crystal, symmetry, system, theory, remark, result, measured
Cu3TaSe2S2, "F-43m, #216", (100) slab, r²SCAN, may be polar, specific surface energy 0.63 J/m², -
NaLiMgSnSe4, "I-4, #82", -, r2SCAN+rVV10, -, net magnetic moment μ 0.00 μ_B/atom, -
CdAl2Te4, "I-42m, #121", carriers: holes, "HSE06 with spin-orbit coupling where it matters, averaged at 300 K, over all directions", -, average hole effective mass (HSE06) 0.53 m0, -
Ta6B4C5, "P-3m1, #164", -, r²SCAN, -, volume 10.4 Å^3/atom, -
Tl2Ce4O11, "P21/c, #14", -, r²SCAN, -, bulk modulus 153 GPa, -
Zr5CN4, "P63/mmc, #194", -, r²SCAN, -, volume 12.3 Å^3/atom, -
cubic silver molybdate, -, -, r2SCAN+U+rVV10, -, mass density 6.32 g/cc; energy above the lowest-energy combination of other phases -13 meV/atom, density = 6.18 g/cm³
CsC6, R-3m, -, the RPA on formation and cohesion (on r2SCAN's orbitals), -, formation energy in the random phase approximation -0.08 eV atom⁻¹, -